DFT results

compound  symmetry  functional  volume [Å³/atom]
C7H6Br2N4Zn  P21/c  r2SCAN+rVV10  12.6
Ni5SiP  P4/mmm  r2SCAN  10.9